Calculated properties

At the PET-OMat-S (machine-learned potential) level, hexagonal perovskite rubidium nickel chloride (-2% biaxial strain in the (0001) plane) shows a total energy per atom referenced to zero strain of 2.654 meV/atom and an average in-plane stress (tensile positive) of -0.869 GPa.